Hg2Mg(1 1 0) [I4/mmm, no. 139], film thickness 8.3 Å by DFT-PBE -> surface formation energy 0.28 J/m2
IrWO4(1 0 0) [Cmmm, no. 65], film thickness 6.5 Å by CHGNet 0.3.0 (machine-learned potential) -> surface formation energy 0.87 J/m2
L12 Ni3Pd(1 1 1), film thickness 4.2 Å by AM05 (remark: doubtful: it includes the strain energy of another functional's geometry) -> surface formation energy 2.28 J/m2
MoWNb(0 0 1) [Cmcm, no. 63], film thickness 9.1 Å by PET-OMat-S (machine-learned potential) -> surface formation energy 2.76 J/m2
GeSi3C3Sn(11-20) [P3m1, no. 156], film thickness 6.8 Å by PET-OMAD-S (machine-learned potential) -> surface formation energy 1.09 J/m2
L11 CuNi(11-20), film thickness 7.4 Å by DFT-r2SCAN (remark: doubtful: it includes the strain energy of another functional's geometry) -> surface formation energy 2.18 J/m2
CdO(0 0 1) [P4_2/mnm, no. 136], film thickness 3.6 Å by PBEsol+D3 (remark: doubtful: it includes the strain energy of another functional's geometry) -> surface formation energy 1.20 J/m2; vs lab value: CdO (Fm-3m): mean surface energy = 0.5 J/m² (rough surface enthalpy from heat of dissolution of powder, heat of solution calorimetry)
LiC(0 1 0) [Immm, no. 71], film thickness 9.6 Å by PET-MAD-S 1.6 (machine-learned potential) -> surface formation energy 0.94 J/m2